Task: estimate the HSE06 hybrid DFT result for a B-for-Ga substitution paired with a Ga vacancy (B_Ga–V_Ga) in AsGa (charge 0, spin 3/2, about Cs symmetry, nucleus: As with 1 B at 2.13 Å and 2 Ga at 2.49 to 2.50 Å, with the most spin) (remark: the ground state is unsure; the isotropic part lacks core polarization; in a test radical the isotropic part was over 25% off the all-electron value).
Answer: smallest-magnitude principal value of the ⁷⁵As hyperfine tensor 18.7 MHz, ⁷⁵As principal hyperfine coupling constant of intermediate magnitude 23.7 MHz and ⁷⁵As hyperfine principal component Azz (largest in magnitude) 211 MHz